Simulation summary

K4H4SeS3 (P1, triclinic)
functional: HSE06
remark: doubtful: it includes the strain energy of another functional's geometry
formation energy referenced to the Cc phases of KHSe and KHS: 0.237 meV/atom

K2H2SeS (P1, triclinic)
functional: PBEsol
formation energy referenced to the Cc phases of KHSe and KHS: 0.738 meV/atom